Computed values

1. ordered Cd0.25Hg0.75Te in #215: LDA (remark: doubtful: it includes the strain energy of another functional's geometry) energy relative to the composition-weighted average of CdTe and HgTe in their F-43m forms 3.154 meV per atom